Calculated properties

r2SCAN meta-GGA gives CuPdSe4 (P2/c) a reflectance at 450 nm of 49 %, a reflectance at 550 nm of 47 %, a reflectance at 633 nm of 48 % and a reflectance at 650 nm of 48 %.

r2SCAN meta-GGA gives PtAu$_{2}$Zn$_{8}$ (No. 12) a reflectance at 450 nm of 57 %, a reflectance at 550 nm of 69 %, a reflectance at 633 nm of 76 % and a reflectance at 650 nm of 77 %.

r2SCAN meta-GGA gives Sr$_{4}$GaSn$_{3}$ (No. 25) a reflectance at 450 nm of 44 %, a reflectance at 550 nm of 46 %, a reflectance at 633 nm of 42 % and a reflectance at 650 nm of 41 %.

r2SCAN meta-GGA predicts that Y6Si2SeS3 (C2/m) has a reflectance at 450 nm of 31 %, a reflectance at 550 nm of 31 %, a reflectance at 633 nm of 34 % and a reflectance at 650 nm of 35 %.

r2SCAN meta-GGA predicts that Mg$_{3}$In$_{2}$Ga$_{2}$ (No. 12) has a reflectance at 450 nm of 85 %, a reflectance at 550 nm of 84 %, a reflectance at 633 nm of 83 % and a reflectance at 650 nm of 84 %.

r2SCAN meta-GGA gives Co$_{2}$MoGa (No. 123) a reflectance at 450 nm of 57 %, a reflectance at 550 nm of 51 %, a reflectance at 633 nm of 51 % and a reflectance at 650 nm of 52 %.

r²SCAN+U gives PrNiO3 (R-3c) a reflectance at 450 nm of 13 %, a reflectance at 550 nm of 15 %, a reflectance at 633 nm of 21 % and a reflectance at 650 nm of 22 %.

r2SCAN meta-GGA gives Sr$_{8}$PdGe$_{2}$ (No. 12) a reflectance at 450 nm of 44 %, a reflectance at 550 nm of 40 %, a reflectance at 633 nm of 43 % and a reflectance at 650 nm of 44 %.

r2SCAN meta-GGA gives Zr$_{3}$NiIr$_{2}$ZnGa$_{2}$ (No. 38) a reflectance at 450 nm of 55 %, a reflectance at 550 nm of 52 %, a reflectance at 633 nm of 54 % and a reflectance at 650 nm of 54 %.

r2SCAN meta-GGA predicts that IrPtZn$_{5}$ (No. 123) has a reflectance at 450 nm of 55 %, a reflectance at 550 nm of 64 %, a reflectance at 633 nm of 63 % and a reflectance at 650 nm of 63 %.

r2SCAN meta-GGA predicts that ScNiRuGa (No. 216) has a reflectance at 450 nm of 45 %, a reflectance at 550 nm of 42 %, a reflectance at 633 nm of 48 % and a reflectance at 650 nm of 51 %.

r²SCAN+rVV10 gives La$_{4}$SnBiSe$_{2}$ (No. 10) a reflectance at 450 nm of 33 %, a reflectance at 550 nm of 34 %, a reflectance at 633 nm of 33 % and a reflectance at 650 nm of 33 %.